Mn5Pd (P-62m) by SevenNet-l3i5 (machine-learned potential) -> shear modulus (Hill average) 77.51 GPa, Young's modulus (Hill average) 212.8 GPa, elastic constant C11 382.7 GPa, elastic constant C12 256.2 GPa, elastic constant C13 189.7 GPa, elastic constant C33 478.6 GPa
BaBiN3 (Pm-3m) by MACE-MPA-0 (machine-learned potential) -> shear modulus (Hill average) 41.69 GPa, Young's modulus (Hill average) 105.1 GPa, elastic constant C11 157.1 GPa, elastic constant C12 31.05 GPa, elastic constant C44 31.43 GPa, Poisson's ratio (Hill average) 0.260
CoPd7 (I4/mmm) by EAM (force field) -> shear modulus (Hill average) 55.46 GPa, Young's modulus (Hill average) 152.3 GPa, elastic constant C11 243.5 GPa, elastic constant C12 180.1 GPa, elastic constant C13 178.4 GPa, elastic constant C33 241.9 GPa
Hf4MgC2As (P-6m2) by PET-OMat-S (machine-learned potential) -> shear modulus (Hill average) 67.18 GPa, Young's modulus (Hill average) 169.8 GPa, elastic constant C11 239.2 GPa, elastic constant C12 70.38 GPa, elastic constant C13 61.87 GPa, elastic constant C33 214.9 GPa
Ni2Ag2Cu3Al3 (Cm) by EAM (force field) -> shear modulus (Hill average) 20.72 GPa, Young's modulus (Hill average) 58.09 GPa, Poisson's ratio (Hill average) 0.402, longitudinal speed of sound in a polycrystal 4.361 km/s, transverse speed of sound in a polycrystal 1.765 km/s, elastic Debye temperature 240.8 K
Sr2PI (R-3m), on the lattice of Sr2AsI by DFT (r2SCAN) -> shear modulus (Hill average) 18.05 GPa, Young's modulus (Hill average) 44.07 GPa, elastic constant C11 57.76 GPa, elastic constant C12 13.68 GPa, elastic constant C13 13.62 GPa
HgSnAs (C2) by PET-OMat-S (machine-learned potential) -> shear modulus (Hill average) 7.24 GPa, Young's modulus (Hill average) 20.05 GPa, Poisson's ratio (Hill average) 0.385, longitudinal speed of sound in a polycrystal 2.255 km/s, transverse speed of sound in a polycrystal 0.976 km/s, elastic Debye temperature 107.2 K
Ti2Co3Al2 (R3m) by EAM (force field) (remark: doubtful: it relaxed to a cell whose proportions differ from the given one's by over 8%) -> shear modulus (Hill average) 46.05 GPa, Young's modulus (Hill average) 121.8 GPa, elastic constant C11 193.4 GPa, elastic constant C12 85.28 GPa, elastic constant C13 68.28 GPa, elastic constant C33 195.9 GPa
MnAlSbS (R3m) by PET-OMat-S (machine-learned potential) (remark: not the ground state) -> shear modulus (Hill average) 20.75 GPa, Young's modulus (Hill average) 54.40 GPa, elastic constant C11 86.25 GPa, elastic constant C12 36.47 GPa, elastic constant C13 26.27 GPa, elastic constant C33 81.82 GPa
Sc5Ta4S (I4/mmm) by PET-OMat-S (machine-learned potential) -> shear modulus (Hill average) 43.81 GPa, Young's modulus (Hill average) 110.9 GPa, elastic constant C11 154.4 GPa, elastic constant C12 71.69 GPa, elastic constant C13 47.78 GPa, elastic constant C33 95.37 GPa
distrontium silicate (Sr2SiO4) (I4/mmm) by WC -> shear modulus (Hill average) 84.20 GPa, Young's modulus (Hill average) 210.2 GPa, elastic constant C11 230.6 GPa, elastic constant C12 92.89 GPa, elastic constant C13 88.83 GPa
Ag2CdSnSTe3 (Cc) by DFT (PBEsol) -> shear modulus (Hill average) 13.65 GPa, Young's modulus (Hill average) 37.21 GPa, highest zone-centre vibration of the computed cell 286.1 cm⁻¹, energy relative to the Cm order with 67% unlike pairs 0.715 meV/atom, Poisson's ratio (Hill average) 0.363, longitudinal speed of sound in a polycrystal 3.276 km/s